Computed values

| compound | space group | case | method | remark | result |
|---|---|---|---|---|---|
| bare Ru(0001) versus amorphous Si3N4 with 4.3 NH2 and 4.3 NH per nm² | - | initial uptake of bis(ethylcyclopentadienyl)ruthenium after the inhibitor 2,2,6,6-tetramethyl-3,5-heptanedione (enol) (100 Pa; a layer with a one-molecule gap in each cell wherever it stays), precursor at 10 Pa | transition-state theory on optB88-vdW//r2SCAN+rVV10 (no better than guessing on published processes) | r2SCAN+rVV10 missed its lab check on sticking probabilities; first steps on ideal surfaces, not a film's selectivity; one patch of a glass that a learned potential made; the slab has a lower form; this approach missed its lab check on selectivity; uptake on Ru(0001) is rough; uptake on Si3N4 is rough | lg of the substrate-to-substrate uptake rate ratio, Ru(0001) divided by Si3N4, T = 250 °C 20.9; lg of the substrate-to-substrate uptake rate ratio, Ru(0001) divided by Si3N4, T = 350 °C 17.1 |
| Ga2Ni6Y3 | Im-3m | r2SCAN structure | LAK + Boltzmann transport with a constant relaxation time | the same calculation in r2SCAN missed its lab check on Hall coefficients for a constant mean free path | ordinary R_H (295 K, B → 0) -8.87 ×10⁻¹⁰ m³/C |
| a-InGaO (In:Ga = 1:1) | - | O atom (bonded to 3 In and 1 Ga; 3.37 Å from the defect) at interstitial H (charge +1; as a hydroxyl; nearest metals Ga at 2.4 Å, In at 2.7 Å, Ga at 2.8 Å, In at 2.9 Å and In at 3.1 Å) | DFT (r2SCAN) | not checked against measurements; a learned potential made the glass; includes a lasting rearrangement of the glass; without the cell's charged background, about 0.2 eV higher per unit of positive charge; with the core hole its sign may differ | initial-state O 1s core-level binding energy shift relative to the O average in the defect-free film 0.83 eV; O 1s binding energy shift in the initial-state approximation, relative to the same atom without the defect 0.60 eV |
| atomic F adsorbed on Si-terminated tetragonal MoSi2(112) precovered with 12.1 F per nm² | - | 1.24 nm² cell | optB88-vdW//rev-vdW-DF2 | the same calculation in rev-vdW-DF2 missed its lab check on clean surfaces; the surface itself rearranges; the layer rearranges into a higher form than its reference, and a lower one may exist; may include a further rebuilding of the surface | adsorption energy (negative values indicate binding) -4.76 eV; shift in adsorption energy vs. the clean surface (positive if weaker) 0.83 eV |
| gas-phase dissociative ionization e⁻ + SiH2(NCMe) → SiH2 + MeCN⁺ + 2 e⁻ | - | NCMe: acetonitrile | r2SCAN-D4//ωB97X-D3(BJ) | not checked against measurements | thermochemical onset at 0 K 12.83 eV |
| additional bismuth atom in the amorphous SiO2 matrix | - | charge +1, Fermi level at mid-gap, mean over cells' lowest sites | r2SCAN+rVV10 on r2SCAN geometries | not checked against measurements; a learned potential made the glass | E_sol (ref. bulk Bi) 2.40 eV; solution energy relative to a free bismuth atom -0.14 eV |
| t-HfO2 (space group P42/nmc) with 6.25% Sc on cation sites, 1.56% compensating V_O and 3.12% uncompensated V_O, each per O site | - | stress-free, one quasi-random Hf30Sc2O61 cell | r2SCAN+rVV10 | the tetragonal cell is distorted, and is tetragonal only on average | cell volume normalised by the number of cation sites 32.87 Å^3 |
| the reaction CH3C(CH2)C(CH2)CH2* + O* → CH3C(CH)C(CH2)CH2* + OH* on Ru(10-15) | - | - | optB88-vdW//rev-vdW-DF2 | not checked against measurements | energy of reaction with all species adsorbed separately 0.30 eV |
| alpha-AlF3 | R-3c | interstitial tantalum atom | r2SCAN with HSE06 band edges | a lower state may be missing; spin-orbit coupling matters here, and is left out; less sure for a partly filled d or f shell; a charge may not be stable; the host's gap may be too narrow | E(0/1-) - E_VBM 9.27 eV; E_CBM - E(0/1-) 1.25 eV; E(1-/2-) - E_VBM 9.28 eV; E_CBM - E(1-/2-) 1.23 eV |
| zinc blende CdS | - | interstitial oxygen atom | r2SCAN with HSE06 band edges | a lower state may be missing; a charge may not be stable | E(0/2-) - E_VBM 2.00 eV; E_CBM - E(0/2-) 0.10 eV |
| Mg,Ta-codoped polar orthorhombic HfO2 (Pca2₁) with 6.25% Mg and 12.5% Ta on the cation sites | - | stress-free, one quasi-random Hf26Ta4Mg2O64 cell, single domain, axis 1 the long one and 3 along the polarization as counted from fluorite | DFT-PBEsol | not checked against measurements | piezoelectric modulus d33 -2.0 pm/V; piezoelectric modulus d31 -4.2 pm/V; piezoelectric modulus d32 -1.8 pm/V; piezoelectric modulus d15 -3.1 pm/V; piezoelectric modulus d24 7.7 pm/V; d33,f piezo coefficient of a clamped thin film (c-axis direction) -3.71 pm/V |
| OH-terminated disordered RuO2 layer on Ru(0001) at 3.8 OH/nm², modelling native ruthenium oxide | - | reaction O-H* + Ru(tmm)(CO)3 → O-Ru(CO)3(tmm·H)* (Ru(tmm)(CO)3 = tricarbonyl(trimethylenemethane)ruthenium) at a full inhibitor layer of bis(dimethylamino)dimethylsilane (bound by SiMe2(NMe2)2 + H* → SiC4H12N* + C2H7N; 1.9 per nm²), less one molecule per cell,, 1.57 nm² cell | optB88-vdW//r2SCAN+rVV10 | not checked against measurements; its electronic state is in doubt; one patch of a glass that a learned potential made; other bonds change too | reaction energy to the adsorbed products, relative to the separated reactants -1.11 eV |
| AlH2(acac) adsorbed on Ir(111) | - | acac: acetylacetonate | RPBE//rev-vdW-DF2 | the same calculation in rev-vdW-DF2 missed its lab check on binding energies; a bond is so stretched that an adsorbate may be little more than its pieces | harmonic Gibbs free energy of adsorption at 10 Pa and 200 °C -1.33 eV; harmonic Gibbs free energy of adsorption at 10 Pa and 300 °C -1.05 eV; harmonic Gibbs free energy of adsorption at 10 Pa and 400 °C -0.78 eV |
| bond-breaking step RhCl(CO)2* → Rh(CO)2* + chlorine adatom on rhodium (111) with a preadsorbed CO density of 7.9 nm⁻² | - | 1.01 nm² cell | harmonic transition-state theory on rev-vdW-DF2 | this method missed its lab check on clean surfaces' barriers; the barrier may be too high, as the path starts above the reactants' lowest state; the layer rearranges into a higher form than its reference, and a lower one may exist; any barrier to entering the layer is left out; may be too fast, as any rise to the separated fragments isn't counted | log10(reaction probability per collision from the gas) at 300 °C, site blocking by the layer ignored 0.0 |
| bare HfO2(-111) in the monoclinic phase | - | reaction MoCl5 → MoCl4* + Cl* (dissociative adsorption), 1.31 nm² cell | r2SCAN+rVV10 | - | transition-state Bader charge of the reacting Hf atom 2.69 e; transition-state Bader charge of the reacting O atom -1.03 e; transition-state Bader charge of the reacting Mo atom 2.23 e; transition-state Bader charge of the reacting Cl atom -0.68 e |
| a-InGaZnO4 (cooling rate 270 K/ps) | - | Ga atom (bonded to 5 O; to 4 O without the defect; 3.25 Å from the defect) at an O vacancy (charge 0; the missing O was bonded to 1 Ga and 2 Zn; nearest metals Ga at 1.5 Å, Zn at 1.7 Å, Zn at 1.9 Å, Ga at 2.7 Å and Ga at 2.7 Å) | DFT (r2SCAN) | such values missed their lab check; a learned potential made the glass; includes a lasting rearrangement of the glass | nuclear quadrupole coupling constant C_Q of ⁷¹Ga -17.1 MHz; electric field gradient asymmetry parameter 0.72 |
| 4H-CSi | - | antisite carbon on the silicon sublattice complexed with an interstitial oxygen atom, 4H polytype, charge 0, C1 symmetry, local vibrational mode: the 2nd highest of 6 | DFT (r2SCAN) | may lie within the host's longitudinal optical band | change in harmonic wavenumber when the defect's carbon-12 atom is replaced by carbon-13 -18.5 1/cm; Δν_harm (¹²C→¹³C, one C at 1.41 Å from defect O) -7.9 1/cm |
| silver–hafnium neutral-atom pair in isolation | - | lowest electronic state found, relative to the separate atoms | scalar-relativistic Hartree-Fock | not checked against measurements | interatomic potential at 0.9 Å 393.1 eV; interatomic potential at 1 Å 240.7 eV |
| β-ZrF4(100) + 1 ZrF4 unit | - | reaction Zr* + 4 F* + 3 HCl(g) → ZrFCl3(g) + 3 HF(g) at the added Zr atom (originally bonded to 6 F), 1.54 nm² cell | RPBE//r2SCAN+rVV10 | r2SCAN+rVV10 missed its lab check on which materials etch | energy change of the overall reaction per etched atom 0.52 eV |
| H-covered Si(001)-2×1 | - | reaction PH3(g) + H* → PH2* + H2(g) (exchange with a surface group; the two bonds swap partners) at a surface Si atom, 2.36 nm² cell | transition-state theory on HSE06-D3(BJ)//r2SCAN+rVV10 | not checked against measurements | log10 of the reaction rate per free site in s⁻¹ from the gas at 1 Torr and 400 °C -11.0; log10 of the reaction rate per free site in s⁻¹ from the gas at 1 Torr and 600 °C -7.7; log10 of the reaction rate per free site in s⁻¹ from the gas at 1 Torr and 800 °C -5.6; log10 of the reaction rate per free site in s⁻¹ from the gas at 1 Torr and 1000 °C -4.2; log10 k (s⁻¹) for barrier crossing from the adsorbed state, 400 °C -3.6; log10 k (s⁻¹) for barrier crossing from the adsorbed state, 600 °C 0.0 |
| Bi at the Σ5 (210)[001] symmetric tilt grain boundary in fcc Al | - | one solute atom per 0.89 nm² | RPBE | only its sign in r2SCAN was checked against measurements | ΔW_sep per solute atom (Rice-Wang), solute at the most stable site of either fracture surface, negative for embrittlement -1.14 eV |
| an isolated pair of neutral Be and Ta atoms | - | lowest electronic state found, relative to the separate atoms | scalar-relativistic Hartree-Fock | not checked against measurements | interatomic potential at 0.45 Å 644.6 eV; interatomic potential at 0.5 Å 471.1 eV; interatomic potential at 0.6 Å 267.5 eV |
| B solute at the Σ5 (210)[001] STGB in bcc Mo | - | substituting for Mo, 1.13 solute atoms per nm² | LAK + Landauer transport | the same calculation in r2SCAN missed its lab check on pure metals' clean boundaries; the solute changed the boundary's structure; may not be converged | change in specific resistance relative to the clean grain boundary -0.078 fΩ m²; areal resistance 0.914 fΩ m²; mean electron reflectivity 51.6 %; ballistic Landauer conductance per unit area 0.5646 ×10¹⁵ S/m² |
| the gas-phase dissociation TiCl3(acac)⁻ → TiCl3⁻ + acac | - | acac: acetylacetonato | ωB97M-V//ωB97X-D3(BJ) | not checked against measurements; far from the other functionals | dissociation energy at 0 K 3.96 eV |